amorphous In-Ga-Zn oxide (In:Ga:Zn = 1:3:6), O atom (neighbours Ga at 1.83 Å (which has 3 O), Zn at 2.04 Å (4 O), Zn at 2.12 Å (4 O), Zn at 2.21 Å (3 O); 2.49 Å from the defect) at an O vacancy (charge 0; the missing O was bonded to 1 Ga and 3 Zn; nearest metals Zn at 1.4 Å, Zn at 1.6 Å, Zn at 2.0 Å, Ga at 2.5 Å and Zn at 2.9 Å), 1 eV broadening, energy scale calibrated to ZnO's measured peak
functional: r²SCAN with a full core hole
remark: not checked against measurements; a learned potential made the glass
O K-edge XAS peak cross-section (1st of 4 peaks): 1.10 Mb
O K-edge XANES peak height (absolute cross section, 2nd of 4 peaks): 0.70 Mb
O K-edge absorption cross section at the 3rd of 4 peaks: 0.66 Mb
O K-edge XAS peak cross-section (peak 4 of 4): 0.44 Mb

amorphous InGaZnO₄ quenched at 3 K/ps, O atom (neighbours Ga at 1.81 Å (which has 4 O), Ga at 1.85 Å (4 O), Zn at 1.95 Å (4 O)), defect-free, melt-quenched sample 4, broadened by 1 eV, energy scale aligned to the experimental peak of ZnO
functional: LAK with a full core hole on r²SCAN geometries
remark: not checked against measurements; a learned potential made the glass
O K-edge XAS peak cross-section (1st of 3 peaks): 0.67 Mb
O K-edge XANES peak height (absolute cross section, 2nd of 3 peaks): 1.18 Mb
O K-edge absorption cross section at the 3rd of 3 peaks: 0.50 Mb

amorphous multicomponent oxide with In, Ga and Zn cations in a mole ratio of 1:2:1, O atom (neighbours Ga at 1.82 Å (which has 4 O), In at 2.06 Å (4 O), In at 2.24 Å (5 O); 3.21 Å from the defect) at an O vacancy (charge +2; the missing O was bonded to 2 Ga and 1 Zn; nearest metals Zn at 2.1 Å, Ga at 2.7 Å, Ga at 2.9 Å, Ga at 3.3 Å and Ga at 3.3 Å), broadened by 1 eV, energy scale aligned to the experimental peak of ZnO
functional: r²SCAN with a full core hole
remark: not checked against measurements; a learned potential made the glass; includes a lasting rearrangement of the glass
O K-edge XAS peak cross-section (1st of 4 peaks): 0.79 Mb
O K-edge XANES peak height (absolute cross section, 2nd of 4 peaks): 0.80 Mb
O K-edge absorption cross section at the 3rd of 4 peaks: 0.95 Mb
O K-edge XAS peak cross-section (peak 4 of 4): 0.37 Mb

amorphous multicomponent oxide with In, Ga and Zn cations in a mole ratio of 5:1:3, O atom (neighbours Ga at 1.87 Å (which has 4 O), Zn at 1.98 Å (4 O), In at 2.14 Å (5 O), Zn at 2.31 Å (4 O)), defect-free, melt-quenched sample 4, broadened by 1 eV, energy scale aligned to the experimental peak of ZnO
functional: r²SCAN with half a core hole
remark: not checked against measurements; a learned potential made the glass
O K-edge XAS peak cross-section (1st of 2 peaks): 1.39 Mb
O K-edge XANES peak height (absolute cross section, 2nd of 2 peaks): 0.52 Mb

amorphous multicomponent oxide with In, Ga and Zn cations in a mole ratio of 1:3:2, O atom (neighbours Ga at 1.81 Å (which has 3 O), Ga at 1.90 Å (4 O), Zn at 2.09 Å (4 O); 2.7 Å from the defect) at an O vacancy (charge +2; the missing O was bonded to 2 Ga and 1 Zn; nearest metals Ga at 2.3 Å, Zn at 2.7 Å, Ga at 3.2 Å, Ga at 3.4 Å and Zn at 3.5 Å), broadened by 1 eV, energy scale aligned to the experimental peak of ZnO
functional: r²SCAN with half a core hole
remark: not checked against measurements; a learned potential made the glass
O K-edge XAS peak cross-section (1st of 2 peaks): 1.21 Mb
O K-edge XANES peak height (absolute cross section, 2nd of 2 peaks): 0.44 Mb

amorphous multicomponent oxide with In, Ga and Zn cations in a mole ratio of 1:1:2, O atom (neighbours Zn at 1.92 Å (which has 5 O), Zn at 1.98 Å (5 O), Zn at 2.01 Å (4 O), In at 2.19 Å (5 O)), defect-free, melt-quenched sample 3, broadened by 1 eV, energy scale aligned to the experimental peak of ZnO
functional: LAK with a full core hole on r²SCAN geometries
remark: not checked against measurements; a learned potential made the glass
O K-edge XAS peak cross-section (1st of 3 peaks): 0.81 Mb
O K-edge XANES peak height (absolute cross section, 2nd of 3 peaks): 0.85 Mb
O K-edge absorption cross section at the 3rd of 3 peaks: 0.82 Mb

amorphous In-Ga-Zn oxide (In:Ga:Zn = 4:1:1), O atom (neighbours Ga at 1.87 Å (which has 5 O), In at 2.08 Å (6 O), In at 2.14 Å (5 O); 2.56 Å from the defect) at an O vacancy (charge 0; the missing O was bonded to 3 In and 1 Zn; nearest metals In at 1.7 Å, In at 2.1 Å, Zn at 2.3 Å, In at 2.4 Å and Zn at 3.3 Å), 1 eV broadening, energy scale calibrated to ZnO's measured peak
functional: LAK with a full core hole on r²SCAN geometries
remark: not checked against measurements; a learned potential made the glass; it may ionize in a larger cell
O K-edge XAS peak cross-section (1st of 3 peaks): 1.21 Mb
O K-edge XANES peak height (absolute cross section, 2nd of 3 peaks): 0.75 Mb
O K-edge absorption cross section at the 3rd of 3 peaks: 0.41 Mb

amorphous multicomponent oxide with In, Ga and Zn cations in a mole ratio of 3:1:2, O atom (neighbours Ga at 1.85 Å (which has 4 O), In at 2.11 Å (5 O), In at 2.13 Å (6 O)), defect-free, melt-quenched sample 4, broadened by 1 eV, energy scale aligned to the experimental peak of ZnO
functional: LAK with a full core hole on r²SCAN geometries
remark: not checked against measurements; a learned potential made the glass
O K-edge XAS peak cross-section (1st of 2 peaks): 0.76 Mb
O K-edge XANES peak height (absolute cross section, 2nd of 2 peaks): 1.24 Mb